indium zinc oxide (amorphous, 1 In per 5 Zn), Zn atom (bonded to 4 O and 1 H; to 4 O without the defect; 2.22 Å from the defect) at interstitial H (charge -1; as H on metal; nearest metals Zn at 1.7 Å, Zn at 1.8 Å, Zn at 2.2 Å, Zn at 2.7 Å and Zn at 2.7 Å); DFT (r2SCAN) (remark: not checked against measurements; a learned potential made the glass; usually not the lowest form at this charge; without the cell's charged background, about 0.2 eV higher per unit of positive charge; with the core hole its sign may differ); ΔE_B(Zn 1s, initial state) with respect to the pristine-film Zn average: -0.04 eV; Zn 1s binding energy shift without final-state effects, relative to the same atom in the absence of the defect: -0.10 eV
clean (110)-oriented In0.5Ga0.5As surface, surface Ga atom (bonded to 3 As, and to O of the adsorbate; 0.6 Å below the adsorbate-free surface's top heavy atom) beside intact adsorbed iPrOH, coverage 0.69 per nm²; PBEsol ΔSCF on r²SCAN+rVV10 geometries (remark: its lab check passed, but had no case like this; the alloy is an ordered stand-in; its calibration, in a metal, may not carry over); Ga 2p3/2 binding energy (referenced to the vacuum level of the adsorbate-free surface, calibrated to one measured line): 1121.72 eV
cubic Sc2O3 (Ia-3), N_O-N_O, in its lowest form at each charge; hybrid DFT (HSE06) (remark: not checked against measurements); ΔV_rel (q = +3, E_F = E_V): 12.0 Å3; relaxation volume for q = +3, E_F at the CBM: 15.9 Å3
uncovered (111) face of iridium, band of the Ir-O stretch of O bonded to Ir and Mo (mixed with the Mo-Cl stretch of Cl bonded to Ir and Mo; one mode per cell) at the reacting site after the step MoO2Cl2 → MoOCl2* + O*, 1.0 nm² cell; DFT-PBEsol (remark: such values missed their lab check in r2SCAN+rVV10; the product may have lower forms); vibrational frequency in the harmonic approximation: 334 cm^-1